{"formula": "trigonal NiCuSn2 intermetallic", "sg": "P-3m1, trigonal", "xc": "GGA-PBEsol", "volume per atom [Å3/atom]": 17.4}
{"formula": "ω-titanium", "xc": "r²SCAN+rVV10", "average DOS within approximately ±0.4 eV of the Fermi level [states/eV per atom]": 1.009}
{"formula": "trigonal H6Na2O6Pt", "sg": "P-3, trigonal", "case": "2D sheet, thickness of 2 layers", "xc": "HSE06+D3", "vertical distance between the top and bottom atoms [Å]": 8.295, "average interlayer spacing [Å]": 4.620}
{"formula": "monoclinic AsMnSe", "sg": "P2_1/c, monoclinic", "case": "(001) face, 8.0 Å thick film", "xc": "GGA-PBEsol", "mean NN distance [Å]": 2.298, "slab thickness d between the centres of the outermost atoms [Å]": 6.464, "shortest interatomic distance [Å]": 2.260}
{"formula": "tetragonal calcium platinum gallium silicide (CaPt2GaSi)", "sg": "P4/nmm, tetragonal", "case": "(100) face, 6.2 Å thick film", "xc": "GGA-PBEsol", "work function [eV]": 4.01}
{"formula": "hexagonal ZrO", "sg": "P-62m", "case": "Ru substituting for Zr (6-fold site), 1 in 18", "xc": "HISS", "average DOS within approximately ±0.4 eV of the Fermi level [states/eV per atom]": 0.167}
{"formula": "tetragonal Cl3IO4Pu4", "sg": "I4mm, tetragonal", "xc": "HSE", "remark": "doubtful: it includes the strain energy of another functional's geometry", "mixing energy relative to PuOCl and PuOI in the P4/nmm structure [meV per atom]": 27.42}
{"formula": "monoclinic titanium molybdenum ruthenium nitride (Ti3Mo4RuN8)", "sg": "Cm, monoclinic", "case": "neutral N-site vacancy (V_N) (site 5 of 8), 32-atom host supercell, chemical potentials taken from the elemental phases", "xc": "GGA-PBEsol", "formation enthalpy [eV]": 2.92}
{"formula": "rhombohedral Sc3Rh4Zn intermetallic", "sg": "R-3m, rhombohedral", "case": "Hf dopant on a Sc site (Hf_Sc) (14-fold site), 1 out of 12", "xc": "r²SCAN", "average DOS within approximately ±0.4 eV of the Fermi level [states/eV per atom]": 0.283}
{"formula": "FeIr4ZnGa2", "sg": "P4/mmm", "case": "Sn substituting for Ga (site 1 of 2), 1 in 8", "xc": "r²SCAN", "net spin magnetic moment per cell [μ_B]": 18.12, "largest atomic spin magnetic moment [μ_B]": 3.457}
{"formula": "tetragonal CaScIn6 intermetallic", "sg": "P4/mmm, tetragonal", "case": "neutral Sc-site vacancy (V_Sc), 32-atom supercell", "xc": "r²SCAN", "mean radial shift ⟨Δr⟩ of the defect's first neighbours (negative if inward) [Å]": -0.062, "maximum host-atom displacement [Å]": 0.087}
{"formula": "Ca9Sn3O2", "sg": "P-3m1", "case": "As substituting for Sn (site 2 of 2), 1 in 6", "xc": "r²SCAN+rVV10", "substitution energy E_sub [eV]": 0.07}